Crystal & Space group & Case & Theory & Remark & Result \\
\hline
W$_{2}$In$_{2}$PC & Amm2, No. 38 & - & DFT-PBE & - & density of states within about 0.2 eV of the Fermi energy 0.523 states/eV per atom \\
AgSb$_{2}$Au & Cmmm, No. 65 & at 3 GPa & DFT-PBE & - & density of states within about 0.2 eV of the Fermi energy 0.383 states/eV per atom; avg. Fermi velocity v$_{F}$ 12.31 10⁵ m/s \\
TiZrC2 & P4/mmm & - & DFT (r2SCAN) & - & density of states within about 0.2 eV of the Fermi energy 0.131 states/eV per atom; arithmetic mean of the Voigt and Reuss shear moduli 176.0 GPa; E$_{VRH}$ 423.6 GPa; c$_{11}$ 467.7 GPa; c$_{12}$ 129.4 GPa; c$_{13}$ 113.2 GPa \\
Ag$_{5}$CuSn$_{2}$ & Pmm2, No. 25 & -0.75% uniaxial strain along [100] & DFT-PBEsol & - & density of states within about 0.2 eV of the Fermi energy 0.276 states/eV per atom; strain energy 0.415 meV per atom; uniaxial stress (tension positive) -0.787 GPa \\
hexagonal close-packed Ru & - & - & rev-vdW-DF2 & - & density of states within about 0.2 eV of the Fermi energy 0.824 states/eV per atom; avg. Fermi velocity v$_{F}$ 6.410 10⁵ m/s \\
MoReS$_{4}$ & - & 2D sheet, +2.4% biaxial strain in its plane & DFT (r2SCAN) & - & density of states within about 0.2 eV of the Fermi energy 0.514 states/eV per atom \\
BiBa$_{2}$NbO$_{6}$ & P4/mmm, No. 123 & on the lattice of YBa2NbO6 & DFT-PBEsol & - & density of states within about 0.2 eV of the Fermi energy 0.138 states/eV per atom \\
ordered Hf$_{0.25}$Zr$_{0.25}$Ti$_{0.5}$Si & Pm, No. 6 & - & DFT-PBEsol & - & density of states within about 0.2 eV of the Fermi energy 0.297 states/eV per atom \\
GaSb & P4/mmm, No. 123 & at 1.5 GPa & DFT-PBEsol & - & density of states within about 0.2 eV of the Fermi energy 0.459 states/eV per atom \\
CuIn$_{2}$GeO$_{6}$ & P-6m2, No. 187 & -2.4% biaxial strain in the (0001) plane & DFT-PBEsol & - & density of states within about 0.2 eV of the Fermi energy 0.173 states/eV per atom; DOS spin polarization near E$_{F}$ -21.12 %; maximum atom-resolved spin moment 0.597 μ_B; strain energy 10.19 meV per atom; average in-plane stress (tensile positive) -5.833 GPa \\
ordered Ba$_{0.5}$Sr$_{0.5}$ZrTe$_{3}$ & P-6m2, No. 187 & - & SCAN & - & density of states within about 0.2 eV of the Fermi energy 0.368 states/eV per atom \\
PbTiTe3 & Amm2 & - & DFT-PBE & doubtful & density of states within about 0.2 eV of the Fermi energy 0.493 states/eV per atom \\
AgGa$_{2}$ & I4/mmm, No. 139 & - & revPBE & - & density of states within about 0.2 eV of the Fermi energy 0.398 states/eV per atom; avg. Fermi velocity v$_{F}$ 10.84 10⁵ m/s \\
LaRu$_{3}$Si$_{2}$ & P6/mmm, No. 191 & -0.8% biaxial strain in the (0001) plane & LAK & - & density of states within about 0.2 eV of the Fermi energy 0.810 states/eV per atom \\
Ni2SmSi3 & P6/mmm, no. 191 & - & DFT-PBEsol & - & density of states within about 0.2 eV of the Fermi energy 1.605 states/eV per atom; DOS spin polarization near E$_{F}$ 78.05 %; maximum atom-resolved spin moment 5.336 μ_B \\
K$_{2}$FeCoSe$_{4}$ & C2, No. 5 & -2.4% biaxial strain in the (001) plane & DFT-PBEsol & - & density of states within about 0.2 eV of the Fermi energy 0.479 states/eV per atom; DOS spin polarization near E$_{F}$ 84.32 %; maximum atom-resolved spin moment 2.690 μ_B \\
ordered Ta$_{0.25}$Nb$_{0.75}$N & Pmm2, No. 25 & -0.5% biaxial strain in the (001) plane & DFT-PBEsol & - & density of states within about 0.2 eV of the Fermi energy 0.193 states/eV per atom; strain energy 1.209 meV per atom; average in-plane stress (tensile positive) -3.568 GPa \\
LaY & P-6m2, No. 187 & +2.4% biaxial strain in the (0001) plane & DFT-PBE & - & density of states within about 0.2 eV of the Fermi energy 1.883 states/eV per atom; avg. Fermi velocity v$_{F}$ 2.710 10⁵ m/s; average in-plane stress (tensile positive) 1.507 GPa \\
V$_{2}$HfCN$_{2}$ & P3m1, No. 156 & - & DFT-PBEsol & - & density of states within about 0.2 eV of the Fermi energy 0.625 states/eV per atom \\
ordered Ta$_{0.5}$Nb$_{1.5}$CN & Pmm2, No. 25 & +1.5% biaxial strain in the (001) plane, other dimensions held & DFT (r2SCAN) & - & density of states within about 0.2 eV of the Fermi energy 0.551 states/eV per atom; strain energy 11.96 meV per atom; average in-plane stress (tensile positive) 11.26 GPa \\
GePb3 & P2/m & - & optB88-vdW & - & density of states within about 0.2 eV of the Fermi energy 0.588 states/eV per atom \\
InBi & F-43m, No. 216 & -2.4% biaxial strain in the (110) plane & AM05 & doubtful & density of states within about 0.2 eV of the Fermi energy 0.091 states/eV per atom \\
AuAg & R-3m, No. 166 & - & LAK & - & density of states within about 0.2 eV of the Fermi energy 0.264 states/eV per atom; avg. Fermi velocity v$_{F}$ 14.23 10⁵ m/s \\
ordered PtS$_{0.5}$Se$_{0.5}$Te & Pm, No. 6 & -1% biaxial strain in the (001) plane & optB88-vdW & - & density of states within about 0.2 eV of the Fermi energy 0.292 states/eV per atom; strain energy 1.426 meV per atom; average in-plane stress (tensile positive) -0.998 GPa \\